| Compound | Space group | experiment | Theory | Result |
|---|---|---|---|---|
| TiGeO3 | R-3 | - | r2SCAN+U | theoretical density 3.84 g/cc; decomposition energy ΔEd (compound minus competing phases) 98 meV atom⁻¹ |
| ordered TiGa0.5Al0.5 | P4/mmm | - | r²SCAN | theoretical density 5.09 g/cc; decomposition energy ΔEd (compound minus competing phases) 8 meV atom⁻¹; cohesion energy 4.44 eV/atom; DOS at EF 0.69 per eV per atom |
| Cd3Mg2N4Na2Zr8 | P3m1 | - | r²SCAN | theoretical density 5.49 g/cc; cohesion energy 4.74 eV/atom; DOS at EF 0.349 per eV per atom |
| BaMg2Si2 | I4/mmm | - | r²SCAN | theoretical density 3.37 g/cc; decomposition energy ΔEd (compound minus competing phases) -9 meV atom⁻¹; cohesion energy 3.36 eV/atom; DOS at EF 0.15 per eV per atom |
| BeGa23Ru8 | C2/m | - | r²SCAN | theoretical density 7.23 g/cc; decomposition energy ΔEd (compound minus competing phases) 42 meV atom⁻¹; cohesion energy 4.09 eV/atom; DOS at EF 0.26 per eV per atom |
| AlCu4Sr | Cmmm | - | r²SCAN | theoretical density 6.22 g/cc; decomposition energy ΔEd (compound minus competing phases) 39 meV atom⁻¹; cohesion energy 3.63 eV/atom; DOS at EF 0.45 per eV per atom |
| ordered K0.5Na0.5NbTe2 | P-3m1 | - | r2SCAN+rVV10 | theoretical density 5.95 g/cc; decomposition energy ΔEd (compound minus competing phases) 35 meV atom⁻¹; cohesion energy 3.98 eV/atom |
| Na2Si4O9 | P21/c | Na2Si4O9 (ertixiite, Pa-3): density = 2.35 g/cm³ | r2SCAN+rVV10 | theoretical density 2.66 g/cc; decomposition energy ΔEd (compound minus competing phases) 60 meV atom⁻¹; cohesion energy 5.96 eV/atom |
| Ga11Sb12Tl | P3m1 | - | r2SCAN+rVV10 | theoretical density 5.78 g/cc; decomposition energy ΔEd (compound minus competing phases) 20 meV atom⁻¹; cohesion energy 3.04 eV/atom |
| Co8Al7 | I4/mmm | - | r²SCAN | theoretical density 6.43 g/cc; decomposition energy ΔEd (compound minus competing phases) 22 meV atom⁻¹; cohesion energy 4.68 eV/atom; DOS at EF 0.35 per eV per atom |
| NaS24Sc12Zr9 | P-62m | - | r2SCAN+rVV10 | theoretical density 4.09 g/cc; decomposition energy ΔEd (compound minus competing phases) 107 meV atom⁻¹; cohesion energy 5.88 eV/atom; DOS at EF 0.44 per eV per atom |
| B9C2N9 | Pm | - | r²SCAN | theoretical density 2.21 g/cc; decomposition energy ΔEd (compound minus competing phases) 53 meV atom⁻¹; cohesion energy 6.87 eV/atom |
| LaPd2 | P4/nmm | - | r²SCAN | theoretical density 8.96 g/cc; cohesion energy 4.82 eV/atom; DOS at EF 0.585 per eV per atom |
| Cr5O28Re2Sc4 | P1 | - | r2SCAN+rVV10 | theoretical density 3.38 g/cc; decomposition energy ΔEd (compound minus competing phases) 18 meV atom⁻¹; cohesion energy 5.66 eV/atom |
| Ta6Ir5Pt2Sn4Sb3 | C2 | - | r²SCAN | theoretical density 13.08 g/cc; decomposition energy ΔEd (compound minus competing phases) 20 meV atom⁻¹; cohesion energy 6.32 eV/atom |
| O7Ra2Ta2 | Cmcm | - | r2SCAN+rVV10 | theoretical density 9.34 g/cc; cohesion energy 6.85 eV/atom |
| Al2Fe3Si3 | P-1 | - | r2SCAN+rVV10 | theoretical density 5.34 g/cc; decomposition energy ΔEd (compound minus competing phases) -13 meV atom⁻¹; cohesion energy 4.90 eV/atom |
| Al4As2CsLa7Si4Te2 | R-3m | - | r2SCAN+rVV10 | theoretical density 5.22 g/cc; decomposition energy ΔEd (compound minus competing phases) 52 meV atom⁻¹; cohesion energy 4.91 eV/atom; DOS at EF 0.30 per eV per atom |
| Hf3Zn5 | R-3m | - | r²SCAN | theoretical density 10.80 g/cc; decomposition energy ΔEd (compound minus competing phases) 29 meV atom⁻¹; cohesion energy 3.55 eV/atom; DOS at EF 0.41 per eV per atom |
| BaSc31S32 | P4/mmm | - | r²SCAN | theoretical density 3.67 g/cc; decomposition energy ΔEd (compound minus competing phases) 50 meV atom⁻¹; cohesion energy 5.54 eV/atom; DOS at EF 0.52 per eV per atom |
| B15Ca3Si2 | Cmmm | - | r²SCAN | theoretical density 2.47 g/cc; decomposition energy ΔEd (compound minus competing phases) 26 meV atom⁻¹; cohesion energy 5.85 eV/atom; DOS at EF 0.07 per eV per atom |
| Hf2O6Ti | Pbcn | - | r²SCAN | theoretical density 8.08 g/cc; decomposition energy ΔEd (compound minus competing phases) 22 meV atom⁻¹; cohesion energy 7.45 eV/atom |
| Ca2CuO3 (dicalcium cuprate) | Immm | density = 4.21 g/cm³ (single crystal, X-ray density) | r²SCAN | theoretical density 4.28 g/cc; cohesion energy 5.18 eV/atom |
| TlBa2F7 | R-3 | - | SCAN | theoretical density 6.05 g/cc |